First-principles data

Q: What does DFT-PBEsol give for hexagonal CrCo3 (space group P63/mmc, no. 194) (remark: doubtful)?
A: The density of states within about 0.2 eV of the Fermi level is 0.866 states/eV per atom, the spin polarisation near the Fermi level is -11.75 % and the largest spin moment on one atom is 0.802 μB.

Task: estimate the rSCAN result for Si substituting for Ti (8-fold site) in Ti5Sn3 (space group P63/mcm) (1 in 20).
Answer: density of states within about 0.4 eV of the Fermi level 0.838 states/eV per atom

Task: estimate the PBEsol+DMFT result for neutral antisite titanium on the manganese sublattice in cubic TiMnCo4 (space group F-43m, no. 216) (24 atoms/cell).
Answer: largest lasting moment of a d shell in the paramagnet 3.491 μB and largest instantaneous moment of a d shell 3.659 μB

Task: estimate the DFT-PBEsol result for neutral antisite silicon on the gold sublattice in hexagonal YAuSi (space group P-6m2, no. 187) (36 atoms/cell) (remark: doubtful: it relaxed to a cell whose proportions differ from the given one's by over 8%).
Answer: density of states within about 0.4 eV of the Fermi level 0.517 states/eV per atom

Q: What does DFT (r2SCAN) give for Si5C3 (space group P3m1)?
A: The density of states within about 0.2 eV of the Fermi level is 0.167 states/eV per atom.

Task: estimate the DFT-PBEsol result for a neutral scandium monovacancy in tetragonal ScTi2PtN (space group I4/mcm, no. 140) (30 atoms/cell).
Answer: density of states within about 0.4 eV of the Fermi level 0.698 states/eV per atom

Task: estimate the DFT-PBEsol result for the (100) face of orthorhombic FeCo3Pd3 (space group Imm2, no. 44) (6.6 Å slab).
Answer: net magnetic moment 1.36 μB/atom

Task: estimate the DFT-PBEsol result for Sc8Te7Se5 (space group P1).
Answer: energy of mixing from Sc2Te3 and Sc2Se3 in the Fddd structure 21.13 meV/atom

Task: estimate the r2SCAN+SOC result for orthorhombic ZrRh8Sb2 (space group Immm, no. 71) (remark: doubtful: it includes the strain energy of another functional's geometry).
Answer: formation energy -0.41 eV/atom

Task: estimate the hybrid DFT (HSE06) result for a neutral indium interstitial in hexagonal Zr4InN3 (space group P63/mmc, no. 194) (48-atom simulation cell, with respect to the elemental phases) (remark: doubtful: it includes the strain energy of another functional's geometry).
Answer: formation energy 4.30 eV

Q: What does DD-PBE0 give for an indium substitutional on tin in monoclinic Sr2ZrSnO6 (space group P21/c, no. 14) (sublattice concentration 1/4)?
A: The calculated widest gap near the Fermi level is 5.361 eV, the calculated gap between filled and empty levels is 0.000 eV, the net spin moment of the cell is 1 μB and the largest spin moment on one atom is 0.153 μB.

Task: estimate the DFT (r2SCAN) result for a neutral molybdenum monovacancy in rhombohedral ordered W0.875Mo0.125 (space group R-3m, no. 166) (32 atoms/cell).
Answer: mean outward shift of the defect site's first shell of neighbours -0.017 Å and largest shift of a host atom 0.029 Å

Task: estimate the DFT (r2SCAN) result for monoclinic Na2Cu2CrTe4 (space group C2/m, no. 12).
Answer: density of states within about 0.2 eV of the Fermi level 0.296 states/eV per atom, spin polarisation near the Fermi level 7.15 % and largest spin moment on one atom 3.312 μB

Q: What does DFT (r2SCAN) give for CdHg4Se2S3 (space group C2)?
A: The mean distance from Se to its 4 nearest neighbours is 2.669 Å and the mean distance from S to its 4 nearest neighbours is 2.572 Å.

Q: What does DFT (r2SCAN) give for a neutral La-on-Cu antisite (4-fold site) in La2AgCu3Al4 (space group P-4m2) (30-atom cell, from the pure elements)?
A: The formation energy is 1.18 eV.

Task: estimate the DFT-PBEsol result for P substituting for O in spinel GeCu2O4 (space group I41/amd) (1 in 16) (remark: doubtful: it relaxed to a cell whose proportions differ from the given one's by over 8%).
Answer: substitution energy 3.06 eV

Task: estimate the DFT (LDA) result for Pb2Ca2SbBiS (space group I4mm).
Answer: mean electron effective mass 0.20 m_e

Q: What does HLE17 give for the (010) face of monoclinic CaAuBiSe3 (space group P21/m, no. 11) (8.1 Å slab)?
A: The ionization energy is 6.16 eV.

Q: What does PET-MAD-S 1.6 (machine-learned potential) give for the (010) face of monoclinic Y4RhNi (space group C2/c, no. 15) (13.1 Å slab)?
A: The surface energy is 0.90 J/m2.

Task: estimate the DFT-PBEsol result for neutral antisite copper on the nickel sublattice in monoclinic Y2Ni2Cu3 (space group C2/m, no. 12) (28 atoms/cell).
Answer: mean outward shift of the defect site's first shell of neighbours 0.012 Å and largest shift of a host atom 0.079 Å

Q: What does DFT (r2SCAN) give for trigonal Pd2CuIn (space group P3m1, no. 156)?
A: The density of states within about 0.2 eV of the Fermi level is 0.423 states/eV per atom and the mean Fermi velocity is 6.115 10⁵ m/s.

Task: estimate the BEEF-vdW result for a thin (110)-oriented layer of Ni4Zn (around 12 Å thick, {210} surface in the parent cubic setting).
Answer: density of states within about 0.2 eV of the Fermi level 1.339 states/eV per atom, spin polarisation near the Fermi level -62.83 % and largest spin moment on one atom 0.540 μB

Task: estimate the PET-OMat-S (machine-learned potential) result for a neutral Te-on-Bi antisite in a sheet of BiSbTe3 (20-atom cell, from the pure elements).
Answer: formation energy 1.06 eV

Q: What does HISS give for the (110) face of tetragonal Y2NiZn (space group P4/mmm, no. 123) (4.8 Å slab)?
A: The density of states within about 0.2 eV of the Fermi level is 0.532 states/eV per atom.

Task: estimate the DFT (r2SCAN) result for a neutral platinum monovacancy (site 2 of 5) in monoclinic Pt5Pd7 (space group Cm, no. 8) (36 atoms/cell).
Answer: mean outward shift of the defect site's first shell of neighbours -0.051 Å and largest shift of a host atom 0.088 Å

Task: estimate the DFT-PBEsol result for a zinc substitutional on gallium in tetragonal Mn2IrGa (space group P4/mmm, no. 123) (sublattice concentration 1/8) (remark: not the ground state; doubtful: the average over energy may be far from the value at the Fermi level itself, and can even change the other way).
Answer: density of states within about 0.4 eV of the Fermi level 0.887 states/eV per atom and spin polarisation near the Fermi level 7.68 %

Task: estimate the PBEsol+SOC result for InAu (space group Pm-3m).
Answer: calculated band gap 0.00 eV
In experiments on InAu (phase not stated), the band gap is 0 eV (a metal, no gap).

Task: estimate the DFT-PBEsol result for a carbon substitutional on nitrogen (site 4 of 6) in monoclinic TiVW4N6 (space group Pm, no. 6) (sublattice concentration 1/12).
Answer: density of states within about 0.4 eV of the Fermi level 0.384 states/eV per atom

Task: estimate the PET-OMat-S (machine-learned potential) result for the (11-20) surface of Mn2SnF6 (space group P-31m) (5.5 Å film).
Answer: surface energy 0.31 J/m2

Task: estimate the DFT-PBEsol result for the (110) face of monoclinic Ba3Ga2 (space group C2/c, no. 15) (6.1 Å slab).
Answer: work function 2.23 eV

Task: estimate the DFT-PBEsol result for the (001) face of monoclinic BaTiO3 (barium titanate) (space group P21/m, no. 11) (18.9 Å slab).
Answer: electron affinity 1.58 eV
In experiments on BaTiO3 (phase not stated), the electron affinity is 3.82 eV (conduction band minimum relative to vacuum).

Q: What does DFT-PBEsol give for monoclinic Sr2GaGeN (space group P21/m, no. 11)?
A: The formation energy is -0.73 eV/atom.